DFT results

We ran Meep, on r²SCAN on Zr₅CoIn₃ in P6₃/mcm, #193 and found that its photomask dense-line image contrast is 95.0 % and its mask ΔBF between two pitches is 6.4 nm.
We ran Meep, on r²SCAN on C15 LaMg₂ in Fd3̄m, #227 and found that its photomask dense-line image contrast is 95.4 % and its mask ΔBF between two pitches is 20.8 nm.
When NiPdSn₄ in P4/mmm, #123 is calculated with Meep, on r²SCAN, the photomask dense-line image contrast is 92.6 % and the mask ΔBF between two pitches is 14.3 nm.
When UIr2Si2 in I4/mmm is calculated with Meep, on r²SCAN, the photomask dense-line image contrast is 97.8 % and the mask ΔBF between two pitches is 5.5 nm.